{"formula": "CsScO2", "sg": "P21/m, monoclinic", "xc": "r²SCAN", "magnetic moment [μB per atom]": 0.00}
{"formula": "H|Si4Ge2|H at −3% strain with 8×10¹² holes per cm²", "xc": "r²SCAN", "Stark shift of the gap [meV]": -212}
{"formula": "ThCu2Sn2", "sg": "I4/mmm, tetragonal", "case": "(103) face", "xc": "r2SCAN+rVV10", "surface energy [J/m²]": 0.76}
{"formula": "Ba2FeNbO6", "sg": "Fm-3m", "xc": "r²SCAN", "largest atomic moment [μB]": 3.95, "magnetisation [T]": 0.00, "lead of parallel spins over the best other order [meV per magnetic atom]": -32}